{"formula": "the aqueous cleavage of the Si-Si bond of Si(SiH3)(OH)2-SiH3 (a cluster model of silicon) by water", "case": "6 further explicit waters, in pure water, associative path", "xc": "ωB97M-V/SMD//B3LYP-D4", "remark": "this method missed its lab check", "electronic energy of the product complex relative to the separated reactants [kJ/mol]": -151.2}
{"formula": "hydrolytic Zr–N bond cleavage with H3O⁺ in acidic aqueous solution (oxidised zirconium nitride surface modelled as a Zr(OH)3-NHZr(OH)3 cluster)", "case": "hydrolysis reaction, 3 additional explicit waters, etchant concentration 1 mol/L", "xc": "ωB97M-V/SMD//B3LYP-D4", "remark": "this method missed its lab check; includes the metal's uptake of water; the metal may hold too few waters; forms with a further bridge, which can be much lower, were left out", "electronic energy of the product complex relative to the separated reactants [kJ/mol]": -293.3}
{"formula": "HCl-induced splitting of InCl2(H2O)-AsH2 (InAs model cluster) at its In–As bond under aqueous conditions", "case": "extra explicit H2O: 3, etchant: 1 mol/L, preassociated, pathway: metal binds incoming ligand first", "xc": "ωB97M-V/SMD//B3LYP-D4", "remark": "this method missed its lab check; includes the metal's uptake of water; the metal may hold too few waters", "electronic energy of the product complex relative to the separated reactants [kJ/mol]": -68.9}
{"formula": "Ge–O bond cleavage in Ge(OH)3-OSiH3 (a cluster model of SiGe oxide) by H3PO4 in aqueous solution", "case": "2 additional explicit H₂O, etchant at 1 mol L⁻¹, associative reaction path", "xc": "ωB97M-V/SMD//B3LYP-D4", "remark": "this method missed its lab check", "electronic energy of the product complex relative to the separated reactants [kJ/mol]": -45.5}
{"formula": "H3PO4-induced splitting of HfF3-OHf(OH)3 (HfO2 model cluster) at its Hf–O bond under aqueous conditions", "case": "plus 3 explicit H2O, etchant conc. 1 M, route beginning with attachment of the incoming group to the metal", "xc": "ωB97M-V/SMD//B3LYP-D4", "remark": "this method missed its lab check; includes the metal's uptake of water; the metal may hold too few waters; forms with a further bridge, which can be much lower, were left out", "electronic energy of the product complex relative to the separated reactants [kJ/mol]": -214.7}